Calculated properties

According to r2SCANh, monoclinic GaIn5Sb5As (space group Cm) (remark: doubtful: it includes the strain energy of another functional's geometry) has an enthalpy of mixing ΔH_mix from the Cm end members In5GaAs6 and In5GaSb6 of 22.51 meV/atom.

At the DFT (r2SCAN) level, In5GaSbAs5 (space group Cm) shows an enthalpy of mixing ΔH_mix from the Cm end members In5GaAs6 and In5GaSb6 of 11.45 meV/atom.